[r²SCAN+D3(BJ)-ATM] Rb3VTe4 [I-43m, no. 217]: calculated band gap = 0.9 eV
[r²SCAN] Pd7In [I4/mmm]: formation energy = -0.3 eV/atom
[PBEsol] MnCoNi2 [Pmmm, no. 47], (001) biaxial strain, ε = -1.5%: lattice constant a = 2.425 Å, lattice constant b = 3.451 Å, lattice constant c = 4.990 Å, density = 9.196 g/cm³, mean distance to the nearest neighbour = 2.425 Å, shortest distance from Ni to its first shell of neighbours = 2.425 Å
[LDA] BaSr3SeTe3 [Amm2], +2% biaxial strain in the (010) plane, other dimensions held: calculated band gap = 1.7 eV